La3In2 (I4/mmm) / r²SCAN / density of electronic states g(E) within roughly 0.2 eV on either side of the Fermi level 1.240 states/eV per atom